| Crystal | Symmetry | System | Theory | Remark | Formation energy E_f [eV] |
|---|---|---|---|---|---|
| MoTiS2Se2 | P-6m2 | neutral S-on-Mo antisite defect (S_Mo), 24 atoms per supercell, pure elements as reference | DFT-LDA | doubtful: it includes the strain energy of another functional's geometry | 4.25 |